First-principles data

crystal; space group; case; method; remark; result; measured
Co2MnWP2; #31; -; WC; -; "density of states within about 0.4 eV of the Fermi level 0.737 states/eV per atom; spin polarisation near the Fermi level 2.42 %; largest spin moment on one atom 2.852 μB"; -
Ti4CN3; #123; neutral N vacancy (V_N) (site 2 of 2), 32-atom supercell; DFT-PBEsol; -; density of states within about 0.4 eV of the Fermi level 0.386 states/eV per atom; -
LiTi3S6; #164; neutral S vacancy (V_S) (site 3 of 3), 40-atom supercell; optB88-vdW; -; density of states within about 0.4 eV of the Fermi level 0.459 states/eV per atom; -
WMoSe2Te2; #6; I incorporated on the Se sublattice (I_Se) (site 1 of 4), x_I = 25%; DFT (LDA); doubtful: the average over energy may be far from the value at the Fermi level itself, and can even change the other way; density of states within about 0.4 eV of the Fermi level 0.332 states/eV per atom; -
ScTaNb2Re2; #44; Zr incorporated on the Nb sublattice (Zr_Nb), x_Zr = 25%; DFT-PBE; -; density of states within about 0.4 eV of the Fermi level 0.602 states/eV per atom; -
hR3-calcium disilicide; -; neutral Ca vacancy (V_Ca), 48-atom supercell; DFT-r2SCAN; doubtful: the average over energy may be far from the value at the Fermi level itself, and can even change the other way; density of states within about 0.4 eV of the Fermi level 0.120 states/eV per atom; -
Ti2WMoSi4; #25; -; DFT-PBE; -; density of states within about 0.4 eV of the Fermi level 0.464 states/eV per atom; -
Pt3Se4S2; #146; -; DFT-r2SCAN; doubtful; density of states within about 0.4 eV of the Fermi level 0.154 states/eV per atom; -
PbSiGe2; P1; neutral Ge vacancy (site 3 of 4), 32-atom cell; DFT-PBE; doubtful: it relaxed to a cell whose proportions differ from the given one's by over 8%; density of states within about 0.4 eV of the Fermi level 0.279 states/eV per atom; -
Cd4Mg2S3Se3; #164; Ag incorporated on the Cd sublattice (Ag_Cd) (next to 3 S and 3 Se), x_Ag = 25%; DFT-PBE; doubtful; density of states within about 0.4 eV of the Fermi level 0.316 states/eV per atom; -
NbW4; #139; neutral W vacancy (V_W) (next to 4 Nb and 4 W), 25-atom supercell; DFT-r2SCAN; -; density of states within about 0.4 eV of the Fermi level 0.501 states/eV per atom; -
WMoAl10; P312; neutral Al vacancy (site 3 of 5), 36-atom cell; DFT-PBE; doubtful: the average over energy may be far from the value at the Fermi level itself, and can even change the other way; density of states within about 0.4 eV of the Fermi level 0.284 states/eV per atom; -
CuOsO3; #167; Au incorporated on the Cu sublattice (Au_Cu), 1/8 substitution; DFT (LDA); -; density of states within about 0.4 eV of the Fermi level 0.697 states/eV per atom; -
Nb3Ga2; #127; neutral Nb vacancy (V_Nb) (4-fold site), 30-atom supercell; DFT-PBEsol; -; density of states within about 0.4 eV of the Fermi level 0.523 states/eV per atom; -
SiSn; #160; P incorporated on the Si sublattice (P_Si) (next to 4 Sn), x_P = 6.25%; MS2; -; density of states within about 0.4 eV of the Fermi level 0.175 states/eV per atom; -
Fe2Ni; #71; Zn incorporated on the Ni sublattice (Zn_Ni), 1/9 substitution; DFT-PBEsol; -; "density of states within about 0.4 eV of the Fermi level 1.009 states/eV per atom; spin polarisation near the Fermi level -39.34 %; net spin moment of the cell 51 μB; largest spin moment on one atom 2.570 μB"; -
Ti6InGa; P-6m2; -; DFT-PBEsol; -; density of states within about 0.4 eV of the Fermi level 1.111 states/eV per atom; -
TiNb2Al9; #12; -; SCAN; -; density of states within about 0.4 eV of the Fermi level 0.263 states/eV per atom; -
vanadium; #229; -; DFT-PBEsol; -; "density of states within about 0.4 eV of the Fermi level 1.573 states/eV per atom; Drude plasma energy (mean over directions) 8.438 eV; resistivity times mean free path, ρλ (mean over directions) 3.359 10⁻¹⁶ Ω m²"; plasma energy = 5.2 eV
HfNbC2; P3m1; -; DFT-r2SCAN; -; density of states within about 0.4 eV of the Fermi level 0.433 states/eV per atom; -
NbSnS2Se2; #156; Bi incorporated on the S sublattice (Bi_S) (next to 3 Nb), 1/8 substitution; DFT (LDA); -; density of states within about 0.4 eV of the Fermi level 0.378 states/eV per atom; -
Si6Ge5Sn; #156; Al incorporated on the Si sublattice (Al_Si) (site 3 of 6), x_Al = 5.56%; DFT-PBEsol; -; density of states within about 0.4 eV of the Fermi level 0.092 states/eV per atom; -
Ag3In3Sn2; #156; Pb incorporated on the In sublattice (Pb_In) (next to 9 In and 3 Sn), 1/12 substitution; DFT (LDA); -; density of states within about 0.4 eV of the Fermi level 0.389 states/eV per atom; -
C15 HfNi2; Fd-3m; -; vdW-DF-cx; -; density of states within about 0.4 eV of the Fermi level 0.758 states/eV per atom; -